Task: estimate the PBE result for PbTe (110) (Fm-3m) (13.5 Å thick film) (remark: doubtful: it includes the strain energy of another functional's geometry).
Answer: surface energy σ 0.24 J/m^2

Task: estimate the PBE result for NaCaLaI6 (11-20) (P312) (15.9 Å thick film).
Answer: average nearest-neighbor distance ⟨dNN⟩ 3.112 Å, film thickness (nucleus to nucleus) 15.62 Å and shortest interatomic contact 2.949 Å

Task: estimate the HSE06 result for WMoSe2Te2 (P3m1).
Answer: calculated largest gap near EF 1.049 eV and calculated HOMO-LUMO gap 1.049 eV

Q: What does PBE give for CsAuBr3 perovskite (100) (I4/mmm) (7.9 Å thick film)?
A: The EA is 4.95 eV.

Task: estimate the PBEsol result for chalcopyrite AgGaS2 (110) (10.0 Å thick film).
Answer: surface energy σ 0.42 J/m^2

Task: estimate the r²SCAN result for SnPbSi4Ge6 (Pm).
Answer: heat of formation 0.10 eV atom⁻¹

Q: What does PBE give for hcp Ti (11-20) (8.8 Å thick film) (remark: doubtful)?
A: The density of states within about 0.2 eV of the Fermi energy is 1.107 states/eV per atom.

Task: estimate the AM05 result for a neutral Se-on-Te antisite defect in GeSb2Se2Te2 (R-3m) (supercell size: 28 atoms) (remark: doubtful: the cells may differ in a second way, such as a distortion that only some of them made, so their differences needn't come from the stated change).
Answer: density of states within about 0.4 eV of the Fermi energy 0.290 states/eV per atom